{"formula": "ordered Si2.5Sn0.25Ge0.25C2", "sg": "P1", "xc": "PET-OMat-S (machine-learned potential)", "bulk modulus B0 [GPa]": 152}